Simulation summary

| formula | space group | case | functional | result |
|---|---|---|---|---|
| ordered AlP$_{0.5}$As$_{0.5}$ | #160 | Zn atom occupying an Al lattice site (next to 3 As and 1 P), substitution level 1/16 | DFT (PBE) | cell parameter a 3.958 Å; cell parameter along the c axis 39.16 Å; mean distance between the dopant and its 4 nearest neighbours 2.447 Å; relative change in mean atomic volume -0.143 % |
| HfZrSi$_{2}$O$_{8}$ | #82 | N atom occupying an O lattice site (site 1 of 2), substitution level 1/16 | DFT (PBE) | cell parameter a 4.778 Å; cell parameter along the c axis 10.62 Å; ⟨d$_{NN}$⟩ at the dopant site 1.741 Å; relative change in mean atomic volume 0.828 % |